- amorphous indium gallium oxide with an atomic In:Ga ratio of 1:5, Ga atom (bonded to 4 O; 2.32 Å from the defect) at interstitial H (charge -1; as H on metal; nearest metals Ga at 1.7 Å, In at 1.8 Å, Ga at 2.3 Å, In at 2.8 Å and Ga at 3.6 Å): r2SCAN (remark: not checked against measurements; a learned potential made the glass; usually not the lowest form at this charge; without the cell's charged background, about 0.2 eV higher per unit of positive charge; with the core hole its sign may differ) initial-state Ga 1s binding-energy shift (relative to its element's mean in the defect-free film) 0.34 eV, initial-state Ga 1s binding-energy shift (relative to the same atom without the defect) 0.08 eV
- amorphous In-Ga-Zn oxide (In:Ga:Zn = 1:4:1), Ga atom (bonded to 4 O; 2.94 Å from the defect) at an O vacancy holding two H (charge 0; as two H on metals; the missing O was bonded to 1 In, 1 Ga and 2 Zn; nearest metals Zn at 1.9 Å, Zn at 2.0 Å, In at 2.2 Å, Ga at 2.3 Å and Ga at 3.6 Å): r2SCAN (remark: not checked against measurements; a learned potential made the glass; includes a lasting rearrangement of the glass; with the core hole its sign may differ) initial-state Ga 1s binding-energy shift (relative to its element's mean in the defect-free film) -0.03 eV, initial-state Ga 1s binding-energy shift (relative to the same atom without the defect) 0.00 eV